First-principles data

TlBS2 (R-3m), holes / HSE06 with spin–orbit coupling / S at carrier concentration 1e+18 cm⁻³ and T = 900 K 797 μV/K / S at carrier concentration 1e+19 cm⁻³ and T = 900 K 598 μV/K / S at carrier concentration 1e+20 cm⁻³ and T = 900 K 400 μV/K / S at carrier concentration 1e+21 cm⁻³ and T = 900 K 201 μV/K
LuB2C2 (P4/mbm), holes / HSE06 with spin–orbit coupling / S at carrier concentration 1e+18 cm⁻³ and T = 900 K -10 μV/K / S at carrier concentration 1e+19 cm⁻³ and T = 900 K -10 μV/K / S at carrier concentration 1e+20 cm⁻³ and T = 900 K -10 μV/K / S at carrier concentration 1e+21 cm⁻³ and T = 900 K -8 μV/K
GeRuSe (Pmn21), holes / r²SCAN with spin–orbit coupling (remark: The undoped crystal's own electrons and holes change the coefficient by 10 μV/K or more up to 10¹⁸ per cm³ at 600 K and up to 10²⁰ at 900 K, and the second set's often at heavier doping and lower temperature too. Those values, of which some even have their sign reversed, hang on the gap, and on giving electrons and holes the same relaxation time. r2SCAN usually makes a gap too narrow. HSE06 gives these bands a gap of 1.10 eV) / S at carrier concentration 1e+18 cm⁻³ and T = 900 K -69 μV/K / S at carrier concentration 1e+19 cm⁻³ and T = 900 K 214 μV/K / S at carrier concentration 1e+20 cm⁻³ and T = 900 K 416 μV/K / S at carrier concentration 1e+21 cm⁻³ and T = 900 K 235 μV/K
Cs4Sb2O5 (Cm), holes / r²SCAN with spin–orbit coupling / S at carrier concentration 1e+18 cm⁻³ and T = 900 K 750 μV/K / S at carrier concentration 1e+19 cm⁻³ and T = 900 K 551 μV/K / S at carrier concentration 1e+20 cm⁻³ and T = 900 K 352 μV/K / S at carrier concentration 1e+21 cm⁻³ and T = 900 K 147 μV/K
germanium (P43212), electrons / HSE06 with spin–orbit coupling / S at carrier concentration 1e+18 cm⁻³ and T = 900 K -527 μV/K / S at carrier concentration 1e+19 cm⁻³ and T = 900 K -378 μV/K / S at carrier concentration 1e+20 cm⁻³ and T = 900 K -227 μV/K / S at carrier concentration 1e+21 cm⁻³ and T = 900 K -125 μV/K
zinc oxalate (P21/c), electrons / r²SCAN with spin–orbit coupling / S at carrier concentration 1e+18 cm⁻³ and T = 900 K -844 μV/K / S at carrier concentration 1e+19 cm⁻³ and T = 900 K -646 μV/K / S at carrier concentration 1e+20 cm⁻³ and T = 900 K -448 μV/K / S at carrier concentration 1e+21 cm⁻³ and T = 900 K -249 μV/K
ordered MgSnAs1.5P0.5 (C2), holes / r²SCAN with spin–orbit coupling / S at carrier concentration 1e+18 cm⁻³ and T = 900 K 679 μV/K / S at carrier concentration 1e+19 cm⁻³ and T = 900 K 484 μV/K / S at carrier concentration 1e+20 cm⁻³ and T = 900 K 294 μV/K / S at carrier concentration 1e+21 cm⁻³ and T = 900 K 136 μV/K
cubic perovskite cesium cadmium fluoride, holes / HSE06 with spin–orbit coupling / S at carrier concentration 1e+18 cm⁻³ and T = 900 K 784 μV/K / S at carrier concentration 1e+19 cm⁻³ and T = 900 K 586 μV/K / S at carrier concentration 1e+20 cm⁻³ and T = 900 K 387 μV/K / S at carrier concentration 1e+21 cm⁻³ and T = 900 K 188 μV/K
Nb2Ir2InSb (I-42d), holes / r²SCAN with spin–orbit coupling (remark: The undoped crystal's own electrons and holes change the coefficient by 10 μV/K or more up to 10¹⁸ per cm³ at 600 K and up to 10¹⁹ at 900 K, and the second set's often at heavier doping and lower temperature too. Those values, of which some even have their sign reversed, hang on the gap, and on giving electrons and holes the same relaxation time. HSE06 gives these bands a gap of 1.00 eV) / S at carrier concentration 1e+18 cm⁻³ and T = 900 K -29 μV/K / S at carrier concentration 1e+19 cm⁻³ and T = 900 K 340 μV/K / S at carrier concentration 1e+20 cm⁻³ and T = 900 K 270 μV/K / S at carrier concentration 1e+21 cm⁻³ and T = 900 K 138 μV/K
zinc hexafluorotitanate (R-3), holes / r²SCAN with spin–orbit coupling / S at carrier concentration 1e+18 cm⁻³ and T = 900 K 889 μV/K / S at carrier concentration 1e+19 cm⁻³ and T = 900 K 690 μV/K / S at carrier concentration 1e+20 cm⁻³ and T = 900 K 492 μV/K / S at carrier concentration 1e+21 cm⁻³ and T = 900 K 294 μV/K
marcasite FeS2 (Pnnm), electrons / HSE06 with spin–orbit coupling / S at carrier concentration 1e+18 cm⁻³ and T = 900 K -709 μV/K / S at carrier concentration 1e+19 cm⁻³ and T = 900 K -511 μV/K / S at carrier concentration 1e+20 cm⁻³ and T = 900 K -318 μV/K / S at carrier concentration 1e+21 cm⁻³ and T = 900 K -165 μV/K
Mg3NF3 (Pm-3m), electrons / r²SCAN with spin–orbit coupling / S at carrier concentration 1e+18 cm⁻³ and T = 900 K -522 μV/K / S at carrier concentration 1e+19 cm⁻³ and T = 900 K -326 μV/K / S at carrier concentration 1e+20 cm⁻³ and T = 900 K -146 μV/K